First-principles data

Within PBEsol, W_Y in AlB2-type YB₂ (1 in 18) (remark: doubtful) is found to have a substitution energy of 0.32 eV. Au2 Cu1 Ni3 Sn6 (10-10) in P-3m1 (3.5 Å film) was studied in r2SCAN, where its density of states within about 0.2 eV of the Fermi level equals 0.599 states/eV per atom. As2 In1 K2 Li1 (110) in Cmce (4.9 Å film) was studied in r2SCAN, where its ionization energy equals 3.29 eV. Within LDA, Sn_In (site 2 of 3) in ordered In₀.₃₇₅Ga₀.₂₅Al₀.₃₇₅As in P222 (1 in 6) (remark: doubtful: it includes the strain energy of another functional's geometry) is found to have a substitution energy of 0.97 eV. Within HSE06, Zn_V in A15 V₃Pd (16.7% Zn) is found to have a density of states within about 0.4 eV of the Fermi level of 0.645 states/eV per atom. Within HSE06, A15 W3Si in Pm-3n is found to have a volume of 14.7 Å³/atom. In substituting for Ru (site 1 of 2) in Ba4Ru3O10 in Cmce (1 in 6) was studied in r2SCAN+rVV10, where its density of states within about 0.4 eV of the Fermi level equals 0.241 states/eV per atom, its spin polarisation near the Fermi level equals -65.83 %, its net spin moment of the cell equals 8.994 μB and its largest spin moment on one atom equals 1.450 μB. Within N12, Bi2 In3 Sr2 (110) in C2/m (4.7 Å film) (remark: doubtful: it includes the strain energy of another functional's geometry) is found to have a surface energy of 0.43 J/m2.